Within DFT (PBEsol), a neutral yttrium antisite on the indium site (next to 6 Rh) in Y₂Rh₃PdIn₂ [P3m1, trigonal] (32-atom cell, from the pure elements) is found to have a formation energy E_f of -0.37 eV.

Within WC, a neutral vacancy on the titanium sublattice in HfGa2-type TiAl₂ (24-atom cell, Ti-rich) (remark: doubtful: it includes the strain energy of another functional's geometry) is found to have a formation energy E_f of 2.14 eV.

A neutral vacancy on the palladium sublattice (next to 6 Ag, 2 Mg and 4 Pd) in MgPd₆Ag₅ [C2/m, monoclinic] (36-atom cell, from the pure elements) was studied in rev-vdW-DF2 (remark: doubtful: it includes the strain energy of another functional's geometry), where its formation energy E_f equals 1.10 eV.

Within r2SCAN meta-GGA, a neutral C-on-N antisite in CoCN2 [P63/mmc] (32-atom cell, from the pure elements) (remark: doubtful) is found to have a formation energy E_f of 1.00 eV.

Within r2SCAN+rVV10, a neutral native nitrogen interstitial in In₄NAs₃ [P-4m2, tetragonal] (32-atom cell, from the pure elements) (remark: doubtful: it includes the strain energy of another functional's geometry) is found to have a formation energy E_f of 0.63 eV.

A neutral phosphorus antisite on the palladium site in SrPd₂GeP [I4mm, tetragonal] (25-atom cell, from the pure elements) was studied in r2SCAN meta-GGA, where its formation energy E_f equals 1.73 eV.

Within r2SCAN+D3(BJ), a neutral silicon antisite on the germanium site in LaIrGe₂Si [I4mm, tetragonal] (25-atom cell, from the pure elements) is found to have a formation energy E_f of -0.22 eV.

A neutral vacancy on the silver sublattice (12-fold site) in CaAg₄P₂ [Cmmm, orthorhombic] (35-atom cell, from the pure elements) was studied in DFT (PBEsol), where its formation energy E_f equals 0.56 eV.

Within vdW-DF2, a neutral antimony antisite on the indium site (next to 4 Sb) in ordered In₀.₅Al₀.₅As₀.₂₅Sb₀.₇₅ [P3m1, trigonal] (32-atom cell, from the pure elements) (remark: doubtful: it includes the strain energy of another functional's geometry) is found to have a formation energy E_f of 1.38 eV.

Within PET-MAD-S 1.6 (machine-learned potential), a neutral Pt interstitial in Ba2CaPt7B2 [C2/m] (36-atom cell, from the pure elements) is found to have a formation energy E_f of 3.49 eV.

Within DFT (PBEsol), a neutral B interstitial in ScCu2Zn10 [P-1] (26-atom cell, from the pure elements) is found to have a formation energy E_f of 1.53 eV.

A neutral vacancy on the silicon sublattice (site 5 of 7) in GeSi₁₃ [Imm2, orthorhombic] (70-atom cell, Ge-rich) was studied in SevenNet-l3i5 (machine-learned potential), where its formation energy E_f equals 2.08 eV.

Within r2SCAN meta-GGA, a neutral Ba vacancy in BaNi3Zn2 [P6/mmm] (36-atom cell, from the pure elements) is found to have a formation energy E_f of 1.26 eV.

Within r2SCAN meta-GGA, a neutral vacancy on the zirconium sublattice (site 3 of 3) in Zr₂S₃ [C2/m, monoclinic] (30-atom cell, S-rich) is found to have a formation energy E_f of -1.96 eV.

Within r2SCAN meta-GGA, a neutral vacancy on the tin sublattice (site 1 of 2) in Pb₂Sn₃HgTe₆ [P-1, triclinic] (36-atom cell, from the pure elements) is found to have a formation energy E_f of 0.60 eV.

The neutral helium interstitial in CsCr₅S₈ [C2/m, monoclinic] (28-atom cell, from the pure elements) was studied in DFT (PBEsol) (remark: not the ground state), where its formation energy E_f equals 0.67 eV.

A neutral monovacancy (site 1 of 4) in Al (aluminum) [P31m, trigonal] (54-atom cell, from the pure elements) was studied in PET-MAD-S 1.6 (machine-learned potential), where its formation energy E_f equals 0.61 eV.

A neutral vacancy on the iron sublattice in C15 ZrFe₂ (24-atom cell, Fe-rich) was studied in MACE-MPA-0 (machine-learned potential), where its formation energy E_f equals 2.54 eV.

Within SevenNet-0 (machine-learned potential), a neutral vacancy on the hafnium sublattice in Ca₃Hf₂ZrAs₆ [C2/m, monoclinic] (36-atom cell, from the pure elements) is found to have a formation energy E_f of 4.02 eV.

A neutral vacancy on the silicon sublattice (site 3 of 4) in Ti₃PtSi₄ [Pm, monoclinic] (32-atom cell, from the pure elements) was studied in HSE06 hybrid DFT (remark: doubtful: it includes the strain energy of another functional's geometry), where its formation energy E_f equals 0.84 eV.

Within DFT (PBEsol), a neutral vacancy on the carbon sublattice (next to 1 Cr, 1 Ta and 4 Zr) in CrZr₂TaC₄ [Cmmm, orthorhombic] (32-atom cell, from the pure elements) is found to have a formation energy E_f of 0.52 eV.

A neutral niobium antisite on the tungsten site in Nb₄WC₂N₃ [P-6m2, hexagonal] (40-atom cell, from the pure elements) was studied in r2SCAN+SOC, where its formation energy E_f equals -2.09 eV.

Within PET-OMat-S (machine-learned potential), a neutral hafnium antisite on the lanthanum site in LaHfP₂ [R-3m, rhombohedral] (28-atom cell, from the pure elements) is found to have a formation energy E_f of 1.58 eV.

Within BLYP, a neutral K interstitial in KAlS2 [C2] (32-atom cell, from the pure elements) (remark: doubtful: it includes the strain energy of another functional's geometry) is found to have a formation energy E_f of 0.83 eV.

Within r2SCAN meta-GGA, a neutral C interstitial in Fe2CoNi3 [Cmmm] (36-atom cell, from the pure elements) is found to have a formation energy E_f of 1.42 eV.

Within DFT (PBEsol), a neutral Ge interstitial in GeSi7 [P1] (32-atom cell, Si-rich) (remark: doubtful) is found to have a formation energy E_f of 3.22 eV.

A neutral vacancy on the yttrium sublattice in rock-salt yttrium monoselenide [Fm-3m, cubic] (32-atom cell, Se-rich) was studied in r2SCAN meta-GGA, where its formation energy E_f equals -3.58 eV.

Within r2SCAN meta-GGA, a neutral vacancy on the mercury sublattice in CsRbHgTe [F-43m, cubic] (32-atom cell, from the pure elements) is found to have a formation energy E_f of 0.00 eV.

Within HSE06 hybrid DFT, a neutral Al vacancy (site 2 of 3) in GaAl3PSb3 [R3m] (32-atom cell, from the pure elements) (remark: doubtful: it includes the strain energy of another functional's geometry) is found to have a formation energy E_f of 3.21 eV.

The neutral neon interstitial in TiTaAlC [P-6m2, hexagonal] (32-atom cell, from the pure elements) was studied in r2SCAN meta-GGA, where its formation energy E_f equals 5.43 eV.

Within PET-MAD-S 1.6 (machine-learned potential), a neutral vacancy on the carbon sublattice (5-fold site) in Ti₄Zr₂C₅ [R-3m, rhombohedral] (33-atom cell, from the pure elements) is found to have a formation energy E_f of 2.19 eV.

Within HSE06 hybrid DFT, a neutral magnesium antisite on the iridium site in SrMg₈Ir₄ [I4/mmm, tetragonal] (52-atom cell, from the pure elements) (remark: doubtful: it includes the strain energy of another functional's geometry) is found to have a formation energy E_f of 0.59 eV.